First-principles data

Crystal, Method, a [Å], Mass density [g cm⁻³], Average nearest-neighbor distance [Å], Smallest interatomic separation [Å], experiment
Cu3Au-type Rh3Hf, r2SCAN, 3.915, 13.48, 2.769, 2.769, a = 3.912 Å (Cu3Au type)